Simulation summary

With r2SCAN, we obtain for Fe2IrB [Cmcm] a resistivity times mean free path along worst axis of 14.8 ×10⁻¹⁶ Ω m² and a spin polarisation of current of 58 %.